[r2SCAN+rVV10] WOI2 (Cmce, no. 64): formation energy from the elements = -0.80 eV atom⁻¹